{"formula": "hydroxylated α-Al2O3(0001) with 15.3 bridging OH/nm²", "case": "reaction O-H* + Al(OiPr)3 → O-Al(OiPr)2* + iPrOH (first ligand exchange), 1.37 nm² slab cell", "xc": "ωB97M-V//r2SCAN+rVV10", "remark": "not checked against measurements", "pre-reaction adsorption energy, negative when bound [eV]": -3.07, "reaction energy at the most stable site found, from separated reactants to separated products [eV]": -2.12}